| formula | case | theory | remark | change in adsorption energy relative to the clean surface (positive = weaker binding) [eV] |
|---|---|---|---|---|
| H2 adsorbed on Mo(321) with an O precoverage of 10.8 nm⁻² | cell cross-section 1.11 nm^2 | rev-vdW-DF2 | this method missed its lab check on clean surfaces; it may split as it lands; it binds differently on the clean surface | 0.08 |
| CO2 adsorbed on Ru(0001) precovered with 5.9 O per nm² | 1.02 nm² cell | RPBE//rev-vdW-DF2 | the same calculation in rev-vdW-DF2 missed its lab check on clean surfaces; it binds differently on the clean surface | -0.20 |